DFT results

At the r2SCAN+rVV10, with faces that a learned potential relaxed and DFT didn't level, Si16O31 [P312] shows a formation energy of a 5 nm nanoparticle from MLIP-relaxed slabs (no DFT relaxation) of -2.818 eV/atom.
At the DFT-HSE06 level, NaAlThO4 [Pnma] shows an average volume per atom of 14.5 Å^3/atom.
According to r2SCAN+rVV10, ZnIn2SiP4 [I-4] has a computed direct band gap of 1.64 eV.
According to DFT-r2SCAN, LaPbGe(151) surface [Cmcm] has a workfunction of 3.16 eV.
According to r2SCAN+rVV10, AgZnBeAlTe4 [I-4] has a computed energy gap of 2.06 eV.
At the DFT-r2SCAN level, Dy15H4O15F11 [Cm] shows an incompressibility of 145 GPa.
At the DFT-r2SCAN level, Li3Ta3B8 [R-3m] shows a G of 61 GPa and an E-modulus of 149 GPa.
According to DFT-r2SCAN, Pb3Y4O12 [P-1] has a theoretical density of 7.32 g/cm3, an E_hull (compound itself excluded from the hull) of -18 meV atom⁻¹ and a cohesion energy of 5.65 eV/atom.